Calculations on nitrogen substituting for oxygen in amorphous InGaZnO4 (oxygen site, nearest neighbors in the defect-free cell: Ga 1.89 Å, Zn 2.07 Å, In 2.13 Å, Zn 2.15 Å) with HSE06 hybrid DFT (remark: a learned potential made the glass; not checked against measurements, and a related check on crystals missed; a single hole may be bound too weakly; one site in one model) yield a (1+/0) defect level below the bottom of the conduction band of 0.65 eV, a (0/1-) defect level below the bottom of the conduction band of 0.62 eV, a (1+/0) defect level above the top of the valence band of 1.83 eV and a (0/1-) defect level above the top of the valence band of 1.86 eV.